First-principles data

r²SCAN + spin-orbit coupling run on YPtSi (No. 62), structure optimized with r2SCAN, axes chosen so that c > a > b finished: a-axis ρ₀λ figure of merit in the constant-mean-free-path approximation = 28.4 ×10⁻¹⁶ Ω m², ρλ along the b axis at constant λ = 10.7 ×10⁻¹⁶ Ω m², ρλ along the c axis at constant λ = 25.6 ×10⁻¹⁶ Ω m², ρ·λ (constant-MFP model, with ρ taken as 3/Tr σ) = 17.8 ×10⁻¹⁶ Ω m²
r2SCAN run on Si dangling bond backed by two O and one Si near the SiO2/Si(001) interface (model 2), 0.9 Å into the amorphous SiO2 from interface 1, total charge +1, reaction: Si-H + H in a bond of the channel → bare Si + H2 (remark: one path at one site in one model; the bonds that change differ from those named; the same calculation in HSE06 missed its lab check) finished: initial state (IS) energy with the noninteracting neutral dangling bond, H2 gas molecule and Si valence-band-edge hole as the reference = -0.46 eV, transition-state energy E_TS referenced to an isolated neutral DB, H2(g) and a hole at the silicon valence band edge = 0.91 eV
r²SCAN+rVV10 run on BCl3 adsorbed on α-cristobalite SiO2(101) with 4.9 single silanols per nm², coverage 0.61 per nm², intact finished: net charge of the adsorbed species by Bader partitioning = 0.00 e, VL shift upon adsorption = 0.55 eV
RPBE//rev-vdW-DF2 run on the reaction Ir(CH2CHCHCH2)(Cp)* + O* → Ir(Cp)* + CH2CHCHCH2O* on Ir(211) (remark: the barrier may be far too high, as the path may not begin at the reactant's lowest pose; only an estimate, as no saddle converged) finished: activation energy relative to the separately adsorbed reactants = 1.86 eV
HSE06 run on near-interface Si dangling bond (three Si–C back bonds) in Al2O3/4H-SiC(0001) after F addition, 0.9 Å deep in 4H-SiC, interface 1, Si-face (0001) 4H-SiC/Al2O3 (remark: one site in one model; the site was built around H, so may be tight; a lower structure may be missing; includes a wider rearrangement of the stack; not checked against measurements) finished: binding energy (positive if bound) relative to interstitial F 4.8 Å into the 4H-SiC (Fermi level at mid-gap of 4H-SiC) = 6.15 eV, binding energy (positive if bound) relative to interstitial F 4.8 Å into the 4H-SiC (Fermi level at the CBM of 4H-SiC) = 4.06 eV
PBEsol run on wurtzite Al0.75Sc0.25N with Y on 8.33% of the cation sites, (0001) film at -3% biaxial strain, one quasi-random Al32Sc12Y4N48 cell, single domain (remark: not checked against measurements) finished: elastic tensor component C11 = 297 GPa, elastic tensor component C12 = 168 GPa, elastic tensor component C13 = 131 GPa, elastic tensor component C33 = 260 GPa, elastic tensor component C44 = 68 GPa
HSE06 (partly with r²SCAN force constants) + T-matrix and Boltzmann transport run on wurtzite AlN (P63mc), Sb on Al's site, charge -2, no free-carrier scattering, averaged over directions (remark: the same calculation in r2SCAN missed its lab check on dopants that give free carriers; the defect's scattering is probably a little low; from a small supercell, whose images affect the defect strongly) finished: defect concentration for a 10% reduction in lattice thermal conductivity at room temperature = 1.3e+18 cm^-3, defect concentration for a 50% reduction in lattice thermal conductivity at room temperature = 2e+19 cm^-3
HSE06 run on Ge-I, O interstitial (O_i), ground-state configuration in each charge state finished: formation energy relative to the unstrained crystal at -1.5% hydrostatic volume strain, defect charge 0 = 96 meV, formation energy relative to the unstrained crystal at +1.5% hydrostatic volume strain, defect charge 0 = -93 meV, change in defect formation energy at -2% biaxial strain in the (001) plane, most favorable orientation, charge state 0 = 156 meV, change in defect formation energy at +2% biaxial strain in the (001) plane, most favorable orientation, charge state 0 = -167 meV, change in defect formation energy at -1% strain under uniaxial stress along [110] for charge state 0, most favorable orientation = 0 meV, change in defect formation energy at +1% strain under uniaxial stress along [110] for charge state 0, most favorable orientation = -79 meV
LAK with a full core hole on r²SCAN geometries run on amorphous indium gallium zinc oxide with an atomic ratio of In:Ga:Zn = 5:1:3, O atom (of a hydroxyl; neighbours Ga at 1.96 Å (which has 4 O), In at 2.27 Å (6 O), In at 2.30 Å (6 O); H at 1.001 Å; 1.0 Å from the defect) at interstitial H (charge +1; as a hydroxyl; nearest metals Zn at 2.4 Å, In at 2.6 Å, Ga at 2.6 Å, In at 2.8 Å and In at 3.1 Å), convolved with a 1 eV broadening function, energies calibrated on the observed peak of ZnO (remark: such values missed their lab check; a learned potential made the glass) finished: O K-edge absorption onset at a cross section of 0.25 Mb = 533.90 eV, O K-edge XAS intensity-weighted average energy (IWAE, 528–548 eV) = 539.48 eV, O K-edge XAS peak position (1st of 2 peaks) = 536.1 eV, energy of the 2nd of 2 maxima in the oxygen K-edge X-ray absorption spectrum = 539.6 eV
optB88-vdW on rev-vdW-DF2 geometries run on adsorbate-free Cu(111) surface, ordered monolayer of the phosphonic acid C6H7O3P (R-PO(OH)2 → RPO3H* + ½ H2, R = phenyl), 3.64 molecules per square nanometre, with 1 in the computational cell (remark: not checked against measurements) finished: per-molecule reaction energy ΔE_r (from the uncoated surface and gaseous reactant, ΔE_r < 0 favorable) = -1.87 eV
scalar-relativistic CCSD(T) run on zirconium–palladium neutral-atom pair in isolation, most stable electronic state found, E = 0 for the dissociated atoms (remark: not checked against measurements) finished: potential energy of interaction with the atoms 0.4 Å apart = 5230.3 eV, potential energy of interaction with the atoms 0.45 Å apart = 3677.1 eV, potential energy of interaction with the atoms 0.5 Å apart = 2668.2 eV, potential energy of interaction with the atoms 0.6 Å apart = 1518.2 eV, potential energy of interaction with the atoms 0.7 Å apart = 906.1 eV, potential energy of interaction with the atoms 0.8 Å apart = 537.0 eV
r²SCAN+rVV10 run on one Mg atom on freestanding graphene containing a 55-77 Stone-Wales defect (remark: this method missed its lab check) finished: depth of the deepest binding site below the free-atom energy (positive if bound) = 0.17 eV, E_TS − E_free atom for penetration through the sheet = 4.74 eV, adsorption energy at the most stable site relative to bulk Mg, negative if more stable than the bulk = 1.64 eV, E_TS for penetration vs. bulk Mg = 6.55 eV, energy at the most stable site relative to an adatom on the pristine sheet = -0.03 eV, E_TS for penetration vs. adatom on the pristine sheet = 4.88 eV